Within DFT (r2SCAN), the (001) surface plane of BaIr₂ (P4₃32, #212) (8.4 Å thick layer) is found to have a mean nearest-neighbour (NN) spacing of 2.643 Å, a distance between the top and bottom atomic planes of the slab of 7.058 Å and a closest atom–atom distance of 2.348 Å.
Within vdW-DF-cx, a (001) surface slab of VPd (ca. 12 Å thick, outermost palladium exchanged for silver) (remark: doubtful) is found to have a density of states within about 0.2 eV of the Fermi energy of 1.210 states/eV per atom.
The point defect V_Zr× (12-fold site) in Zr₃Ni₂Si₄ (C2/m, #12) (supercell size: 27 atoms) was studied in DFT (r2SCAN), where its mean outward displacement of first-shell atoms from the defect site equals 0.003 Å and its displacement d_max of the most displaced host atom equals 0.204 Å.
The (001) surface plane of Ti₃Cu₂O (P4₁32, #213) (5.0 Å thick layer) was studied in r2SCAN+rVV10, where its density of states within about 0.2 eV of the Fermi energy equals 0.911 states/eV per atom.
Within hybrid DFT (HSE06), the point defect Cu_Pt in Pt₄Ag₅ (I4/mmm, #139) (substitution level 1/12) is found to have a density of states within about 0.4 eV of the Fermi energy of 0.356 states/eV per atom.
The (001) surface plane of YbNiGa (Pnma, #62) (7.3 Å thick layer) was studied in DFT (r2SCAN), where its E_surf equals 1.4 J m-2.
The (110) surface plane of CdF₂ (P4₂/mnm, #136) (14.5 Å thick layer) was studied in hybrid DFT (HSE06), where its EA equals 4.9 eV. Experimentally, CdF2 (fluorite, Fm-3m) has an electron affinity of 4 eV (single crystal, photoemission yield).
Pt₃Au₂ (P-3m1, #164) was studied in hybrid DFT (HSE06), where its density of states within about 0.4 eV of the Fermi energy equals 0.651 states/eV per atom.
The (10-11) surface plane of CoPt₂O₆ (P-31m, #162) (12.0 Å thick layer) was studied in DFT (r2SCAN), where its mean nearest-neighbour (NN) spacing equals 1.954 Å, its distance between the top and bottom atomic planes of the slab equals 11.57 Å and its closest atom–atom distance equals 1.859 Å.
Within SevenNet-0 (machine-learned potential), Au₂Ag₂SnBi (I4mm, #107) is found to have a G_VRH of 7.95 GPa, an E_Hill of 22.97 GPa, a second-order elastic constant C11 of 83.03 GPa, a second-order elastic constant C12 of 66.85 GPa, a second-order elastic constant C13 of 61.84 GPa and a second-order elastic constant C33 of 81.26 GPa.
SrZnIn₃ (Fmm2, #42) was studied in vdW-DF3-opt1, where its volume per atom equals 25 Å3/atom.
The (010) surface plane of NaO (Immm, #71) (4.8 Å thick layer) was studied in DFT (r2SCAN), where its calculated band gap equals 2.2 eV.
Within r2SCAN+D3(BJ)-ATM, CuInW2O8 (P2) is found to have a calculated width of the largest electronic gap close to EF of 0.755 eV and a calculated energy gap between occupied and unoccupied states of 0.755 eV.
Within DFT (LDA), the (110) surface plane of Fe₅Pt₄Pd (P4/mmm, #123) (7.6 Å thick layer) (remark: doubtful: it includes the strain energy of another functional's geometry) is found to have an E_surf of 2.9 J m-2.
The (110) surface plane of BaZnIn₄ (Cmcm, #63) (13.5 Å thick layer) was studied in DFT (r2SCAN), where its WF equals 3.2 eV.
The (001) surface of Mg2CuAs2O8 (P-1) (18.6 Å film) was studied in hybrid DFT (HSE06), where its net magnetic moment μ equals 0.1 Bohr magnetons per atom.